At the DFT (LDA) level, TiPt2Al5 (space group I4/mmm) (-1.2% uniaxial strain along [100]) shows a density of states within about 0.2 eV of the Fermi energy of 0.310 states/eV per atom.

According to hybrid DFT (HSE06), B19 MoPt (+0.5% uniaxial strain along [100]) has a calculated bandgap of 0.00 eV.

At the HISS level, Pd$_{3}$Co$_{2}$AgIn$_{2}$ (space group No. 160) shows a magnetization M of 0.66 μ_B/atom.

At the DFT (PBEsol) level, Hf$_{3}$VCo$_{4}$ (space group No. 123) shows a density of states within about 0.2 eV of the Fermi energy of 1.094 states/eV per atom, a spin polarization ratio near the Fermi energy of 11.08 % and a highest spin moment of any atom of 0.987 Bohr magnetons.